Calculations on SnSe2 (No. 164) (constrained to the PtSe2 lattice) with DFT-LDA yield a density of states within about 0.2 eV of the Fermi level of 0.341 states/eV per atom and a mean Fermi velocity of 7.492 10⁵ m/s. With DFT (PBE), we obtain for MnFe2Co8Ni (No. 35) a net moment of 1.79 μB per atom. Calculations on Cu3PS2Se2 (No. 5) with DFT (PBEsol) yield a lowest optical phonon at the zone centre (negative if imaginary) of 60.78 cm⁻¹. Calculations on Sr2TiPbO6 (P4/mmm) with DFT (PBE) (remark: without LO-TO splitting) yield a top optical phonon of 727 cm⁻¹. Calculations on Pb2ZnI6 (P3m1) (on the lattice of Pb2CdI6) with HSE06@PBE yield a calculated band gap of 2.22 eV. With DFT-LDA, we obtain for Si5Ge3Sn2 (No. 160) (1 GPa) a volume of 22.2 Å³ per atom. Calculations on GaF3 (R-3c) with optB88-vdW yield an elastic Debye temperature of 471.6 K. Calculations on CrTa (Cmmm) (on the lattice of GaTa) with DFT (PBEsol) yield a net moment of 0.00 μB per atom. Calculations on InGa3Te4 (No. 156) (constrained to the InGa3Se4 lattice) with PBE+D3(BJ) yield a lowest optical phonon at the zone centre (negative if imaginary) of 28.91 cm⁻¹. With MACE-MPA-0 (machine-learned potential), we obtain for CoZn2Te3 (No. 44) a volume of 28.2 Å³ per atom. Calculations on Ga4AlPAs4 (No. 160) with GFN1-xTB (tight binding) yield an elastic constant C44 of 27.32 GPa, a Poisson's ratio (Hill average) of 0.277, a Vickers hardness (empirical estimate) of 4.674 GPa, a longitudinal speed of sound in a polycrystal of 4.695 km/s, a transverse speed of sound in a polycrystal of 2.607 km/s and an elastic Debye temperature of 303.1 K. Calculations on a sheet of YLuCl6 (+0.75% biaxial strain in its plane) with r2SCAN meta-GGA (remark: without LO-TO splitting) yield a top optical phonon of 292 cm⁻¹.